DFT results

Compound & System & Functional & Remark & Result \\
\hline
H_i near the interface of Si$_{0.5}$Ge$_{0.5}$ pseudomorphically grown on Si(001) & 7.4 Å into Si$_{0.5}$Ge$_{0.5}$ from interface 1, bonded to 1 Ge + 1 Si at charge +1 and to 1 Si at charge -1 & HISS & one site in one model; the same calculation in HSE06 missed its lab check & energy of the +1/-1 transition level relative to the valence-band edge of Si$_{0.5}$Ge$_{0.5}$ 0.45 eV \\
O vacancy near the interface of SiO$_{2}$ on a Si$_{0.5}$Ge$_{0.5}$(001) layer strained to the Si lattice & at a depth of 2.1 Å in amorphous SiO$_{2}$ from interface 2, 2-fold coordinated by Si & HSE06 & one site in one model; one charge is only metastable; the defect moves or rebonds away from this site; this method missed its lab check & energy of the +2/+1 transition level relative to the valence-band edge of Si$_{0.5}$Ge$_{0.5}$ -0.70 eV; (+2/+1) charge transition level below the CBM of Si$_{0.5}$Ge$_{0.5}$ 1.44 eV; defect level (+2/+1) above E$_{V}$ of a-SiO$_{2}$ 3.85 eV; CTL (+2/+1) depth below the a-SiO$_{2}$ CBM 3.63 eV; energy of the +2/0 transition level relative to the valence-band edge of Si$_{0.5}$Ge$_{0.5}$ -1.14 eV; (+2/0) charge transition level below the CBM of Si$_{0.5}$Ge$_{0.5}$ 1.88 eV \\